Calculated properties

Within ωB97X-D3(BJ), the gas-phase reaction SiCl(CH3)3 + cyclo[OSiH2OSiH2OSiH2] → Si(CH3)3(OSiH2OSiH2OSiH2Cl) (second reactant: a molecular model of a siloxane ring of three Si; surface modeled: silica) is found to have a bond length r(Si–Cl) (reactant 1, reacting bond) of 2.08 Å, a Si–Cl Mayer bond order in the first reactant (reacting bond) of 1.09, a Hirshfeld atomic charge on silicon in reactant 1 of 0.39 e, a separation between the Si and O atoms of the second reactant's reacting bond of 1.64 Å, a BO_Mayer(Si–O) of the reacting bond in reactant 2 of 1.11 and a Hirshfeld charge q(Si) at the reaction centre of the second reactant of 0.51 e.
an O vacancy with added 2 H near the interface of amorphous HfO2 on amorphous InGa3Zn2O8 (1.4 Å into the amorphous InGa3Zn2O8 from interface 1) was studied in DFT (r2SCAN) (remark: one site in one model; includes a wider rearrangement of the stack; not checked against measurements), where its E_B (positive = exothermic binding) from 2 atomic H, same charge +1 on both sides of the reaction equals 4.51 eV.
The point defect Ga_Y in rhombohedral YOF was studied in DD-RSH-CAM (remark: this charge state isn't settled), where its minimum Ga–O interatomic distance in charge state -2 equals 2.24 Å and its gallium displacement from the lattice site in the -2 charge state equals 0.12 Å.
Within HSE06 on r2SCAN geometries, a Zn atom (bonded to 4 O; 3.97 Å from the defect) at an O vacancy holding two H (charge +2; as one H on metal and a hydroxyl; the missing O was bonded to 1 Ga and 3 Zn; nearest metals Ga at 1.7 Å, Zn at 2.1 Å, Zn at 2.2 Å, Zn at 2.7 Å and Ga at 3.0 Å) in amorphous phase of In-Ga-Zn-O with 1:3:2 cation stoichiometry (remark: such values missed their lab check; a learned potential made the glass; includes a lasting rearrangement of the glass) is found to have a ⁶⁷Zn NQCC (C_Q) of -28.2 MHz.
A Cl atom (bonded to Al) of intact adsorbed AlMe2Cl on amorphous SiO2 with 4.1 Si-CH3 per nm² (coverage 0.69 per nm²) was studied in HSE06 ΔSCF on r2SCAN+rVV10 geometries (remark: not checked against measurements; one small patch, and a learned potential made the glass), where its core-level Cl 2p3/2 binding-energy shift (relative to Cl bonded to Al in gaseous AlMe2Cl) equals -2.09 eV.
Bis(ethylcyclopentadienyl)ruthenium adsorbed on a full inhibitor layer of 1-octanethiol (bound by OctSH → C8H17S* + ½ H2; 6.1 per nm²) on bare Cu(111) (1.48 nm² cell) was studied in transition-state theory on optB88-vdW//r2SCAN+rVV10 (remark: not checked against measurements; with estimated vibrations), where its lg(k_des/s⁻¹), molecular desorption, T = 150 °C equals 11.7 and its lg(k_des/s⁻¹), molecular desorption, T = 250 °C equals 13.0.
Within r2SCAN + Landauer transport, Cu at the (10-12)[1-210] symmetric tilt boundary in hexagonal close-packed Ru (on Ru sites, solute coverage 2.92 atoms/nm²) (remark: this method missed its lab check on pure metals' clean boundaries; may not be converged) is found to have a RA_doped − RA_clean of -0.005 fΩ m², an AR of 0.539 fΩ m², a ⟨R⟩, average electron reflection probability of 48.4 % and an area-normalised Landauer conductance, G/A of 0.8975 ×10¹⁵ S/m².
A Si atom (bonded to 4 O at 1.60 to 1.65 Å; 1.2 Å into the amorphous SiO2 from the interface) in a stack of a-Y2O3 on a-SiO2 was studied in PBEsol ΔSCF on HSE06 geometries (remark: atoms' shifts narrowly missed their lab check; one small model of the interface; the frozen core made Si's shifts 12% too large in test molecules), where its ΔE_B(Si 2p) referenced to the average line position inside the a-SiO2 layer equals -0.57 eV, its ΔE_B(Si 2p, initial state) relative to the amorphous SiO2 interior mean equals -0.32 eV and its final-state part of the Si 2p CLS (vs. a-SiO2 interior mean) equals -0.25 eV.
the reaction Si(CH3)(N(C(CH3)(NCH(CH3)2))(CH(CH3)2))* → iPr-amd* + SiCH3* on Co(0001) (iPr-amd: N,N'-diisopropylacetamidinate) was studied in rev-vdW-DF2 (remark: this method missed its lab check), where its forward activation barrier from the adsorbed reactant equals 0.29 eV.
The reaction N-Hf(NMe2)3* + NH3 + NH3 → N-Hf(NH2)(NMe2)2* + HNMe2 + NH3 (co-reactant's ligand exchange; following N-H* + Hf(NMe2)4 → N-Hf(NMe2)3* + HNMe2; the grafted Hf is bonded to one NH and one NH2 of the surface) on β-Si3N4(0001) surface with 6.0 NH2/nm² and 6.0 NH/nm² (1.50 nm² supercell) was studied in RPBE//r2SCAN+rVV10 (remark: not checked against measurements), where its binding energy of both co-adsorbed molecules before reaction, negative if bound equals -0.35 eV, its reaction energy from separated reactants to separated products equals -0.51 eV, its energy change from the separated reactants to the separated products, at the energetically preferred site found equals -0.39 eV, its E_rxn with the gaseous product still adsorbed, relative to the separated reactants equals 0.28 eV and its E_des (both gaseous products together) equals -0.79 eV.
Si–Si oxidation by HO2⁻(aq) in silicon modeled as the Si(SiH3)2F-SiH3 cluster (stepwise oxidative pathway, 1 M etchant, 3 added explicit waters) was studied in DLPNO-CCSD(T)/CBS//B3LYP-D4 plus ωB97M-V/SMD solvation (remark: this method missed its lab check; no saddle was found, so a constrained structure stands in for it), where its free energy of the Si–O bond-forming transition state TS1 relative to the isolated reactants at 25 °C equals 28.2 kJ mol⁻¹.
A neutral Nb vacancy in Nb2N in P-31m (rich limits set by the pure elements or spontaneous vacancies, ignoring other compounds) was studied in DFT (r2SCAN) (remark: not checked against measurements), where its formation energy under Nb-rich conditions equals 2.93 eV and its formation energy under N-rich conditions equals 1.35 eV.